First-principles data

Crystal	Symmetry	System	Theory	Remark	Result	observed
SC16 GaAs	Pa-3	-	PBEsol	-	formation energy -0.2 eV/atom	GaAs (F-43m): formation enthalpy -71 kJ/mol, or -0.368 eV/atom (298 K)
Al1 F6 Y1	Fm-3m, cubic	-	LDA	-	mean electron effective mass 0.61 m_e	-
In1 Ni1 Y2	P4/mmm, tetragonal	-	MACE-MPA-0 (machine-learned potential)	-	volume 23 Å³/atom	-
ordered Nb₀.₈₇₅Ta₀.₁₂₅	I4/mmm, tetragonal	-	HSE06	-	density of states within about 0.2 eV of the Fermi level 1.157 states/eV per atom	-
C4 Nb1 Ta1 V2	Pmm2, orthorhombic	-	r2SCAN	-	formation energy -0.6 eV/atom	-
Mg1 O4 S1	I-4, tetragonal	[001] axis strained uniaxially by +1%	HSE06	-	theoretical band gap 7.4 eV	-
As3 In6 P1 Sb2	P-4m2, tetragonal	-	r2SCAN	-	lowest optical phonon at the zone centre (negative if imaginary) 34.78 cm⁻¹; mean lattice thermal conductivity at 300 K 12.24 W/(m K); lattice thermal conductivity across the c axis at 300 K 13.51 W/(m K); lattice thermal conductivity along the c axis at 300 K 9.714 W/(m K); mean lattice thermal conductivity at 300 K with a single isotope of each element 12.28 W/(m K)	-
Al2 Cu1 Y1	Cmcm, orthorhombic	-	r2SCAN	-	density of states within about 0.2 eV of the Fermi level 0.375 states/eV per atom	-
Cl5 O1 Rb2 W1	I4mm, tetragonal	-	r²SCAN+D3(BJ)	-	theoretical band gap 0.0 eV	-
Ba1 S1 Se1 Sn1	Pmm2, orthorhombic	-	WC	doubtful	hole mass (harmonic mean over directions) 0.160 m_e	-
S1 Se2 Zr3	R32, rhombohedral	-	r2SCAN	-	formation energy -1.7 eV/atom	-
Br3 Cl3 Na2 Th1	P31m, trigonal	-	HSE06+D3(BJ)	-	volume 29 Å³/atom	-
Cr1 Fe2 Rh1	I4/mmm, tetragonal	-	MACE-MPA-0 (machine-learned potential)	-	shear modulus (Hill average) 85.90 GPa; Young's modulus (Hill average) 216.3 GPa; elastic constant C11 216.0 GPa; elastic constant C12 102.3 GPa; elastic constant C13 121.5 GPa; elastic constant C33 224.5 GPa	-
At4 Cl3 F1 Sr4	I-42m, tetragonal	-	HSE06+D3	without LO-TO splitting	highest zone-center phonon frequency 229 cm-1	-
Ba4Sn2SeS7	P1	-	optB88-vdW	-	formation energy -1.6 eV/atom	-
In3GaAs2NSb	Cm	-	rVV10	doubtful: it includes the strain energy of another functional's geometry	formation energy 0.1 eV/atom	-